Compound & Symmetry & Case & Method & Remark & Result & measured \\
\hline
Cu2ZnSnSe4 & I-42m & - & HISS & - & theoretical smallest direct gap 1.010 eV & Cu2ZnSnSe4 (kesterite, I-4): band gap 1.0 eV (approximate value) \\
Cd$_{3}$HgSeTe$_{3}$ & R3m & - & DFT (r2SCAN) & - & E$_{f}$ -0.5 eV per atom & - \\
LaPdP & P63/mmc & - & DFT (r2SCAN) & - & E$_{f}$ -1.4 eV per atom & - \\
CGe3 & P-4m2 & - & WC & - & density of states N(E) averaged over approximately E$_{F}$ ± 0.2 eV 0.118 states/eV per atom & - \\
Hf$_{2}$VS$_{3}$Te$_{3}$ & P3m1 & - & EV93 & - & density of states N(E) averaged over approximately E$_{F}$ ± 0.2 eV 0.440 states/eV per atom; spin polarization near E$_{F}$ 51.22 %; highest spin moment of any atom 1.596 μB & - \\
Zr$_{2}$VN$_{3}$ & Immm & - & r2SCAN-L & - & E$_{f}$ -1.6 eV per atom & - \\
Ga$_{2}$SeTe$_{2}$ & Imm2 & - & DFT-PBEsol & - & isotropic shear modulus μ (Hill approximation) 17.60 GPa; VRH-averaged elastic modulus E 43.42 GPa; Poisson's ratio (Hill) 0.234; aggregate compressional wave velocity V$_{P}$ 3.048 km s⁻¹; polycrystalline shear wave velocity 1.797 km s⁻¹ & - \\
CdB2SiO6 & R-3 & - & GW (G₀W₀@r2SCAN) & - & theoretical E$_{gap}$ 6.8 eV & - \\
YZrIr$_{2}$Al & I-4m2 & +2.4% uniaxial deformation along [001], cell otherwise fixed & DFT (r2SCAN) & - & lowest zone-centre optic mode frequency (negative when imaginary) 78.37 cm-1 & - \\
BaAgInGa$_{2}$ & Imm2 & - & DFT (LDA) & - & theoretical E$_{gap}$ 0.0 eV & - \\
Na$_{3}$GaP$_{2}$O$_{8}$ & C2/m & - & DFT-PBEsol & - & static dielectric constant κ 12 & - \\
CsRb$_{2}$ReO$_{4}$ & I-4 & - & hybrid DFT (HSE06) & without LO-TO splitting & highest phonon wavenumber at q = 0 (without LO–TO splitting) 875 cm-1 & - \\